Calculated properties

Bi$_{3}$Sc$_{4}$Sb (Pm-3m) | PET-OMAD-S (machine-learned potential) | transverse speed of sound in a polycrystal: 2.179 km/s | elastic Debye temperature: 244.5 K